First-principles data

SiO₂ (silicon dioxide) (space group I4₁/amd, No. 141) was studied in DFT-LDA, where its heat of formation equals -3.0 eV atom⁻¹. In the lab, SiO2 (α-quartz, P3121) shows a formation enthalpy of -217 kcal/mol (298 K).
Within AM05, PdPtGe₂ (space group P4mm, No. 99) (relaxed from a Pmm2 structure) is found to have an electronic DOS g(EF) of 0.160 states/eV per atom, an average electron speed at the Fermi level of 9.475 10⁵ m/s and a relative energy E_rel (reference: P4mm structure) of 0.00 meV per atom.
Within DFT (PBEsol), Hg₂Nb₂O₇ pyrochlore (biaxial ε∥ = +1%, (001) plane) is found to have an energy relative to the unstrained structure of 1.943 meV per atom and a mean in-plane stress σ∥ (positive = tensile) of 2.404 GPa.
zinc-blende aluminium arsenide (space group F4̄3m, No. 216) (biaxial ε∥ = +0.75%, (001) plane) was studied in GW (G₀W₀@LDA), where its theoretical band gap equals 1.8 eV. When unstrained AlAs (zincblende, F-43m) is measured, the band gap is 2.15 eV (300 K, indirect, excitonic gap, photoluminescence).
A nanosheet of BAs (boron monoarsenide) was studied in HSE06@PBE, where its ionization potential (IP) equals 5.1 eV.
cubic cesium tin tribromide (-2% [110] uniaxial strain) was studied in HSE06@PBE, where its theoretical band gap equals 1.2 eV.
Au₂Ni₃Sn₂ (space group C2/m, No. 12) (+1.5% [001] uniaxial strain) was studied in revPBE, where its density of states within about 0.2 eV of the Fermi energy equals 0.674 states/eV per atom.
Within Stillinger-Weber (force field), ordered HgS₀.₈Se₀.₂ (space group R3m, No. 160) is found to have a C44 of 20.71 GPa.
Within DFT (PBEsol), LiLaCdP₂ (space group Pmmm, No. 47) is found to have a Hill-averaged shear modulus GH of 39.30 GPa, a polycrystalline Young's modulus (Hill) of 99.41 GPa, a Poisson's ratio (Voigt–Reuss–Hill average) of 0.265, a polycrystalline P-wave velocity of 4.704 km s⁻¹, an isotropic aggregate VS of 2.661 km s⁻¹ and a θD from the mean sound velocity of 329.3 K.
Within LAK, CoNiCuAl₃ (space group Amm2, No. 38) (+4.5% [100]/[001] shear strain) is found to have a density of states within about 0.2 eV of the Fermi energy of 0.383 states/eV per atom.
ordered InSe₀.₅S₀.₅ (space group R3m, No. 160) was studied in SCAN, where its hole effective mass (harmonic mean over directions) equals 0.218 m₀.
Within DFT (PBE), Ti₁₈Fe₅Sn₄ (space group Pm, No. 6) is found to have a heat of formation of -0.3 eV atom⁻¹.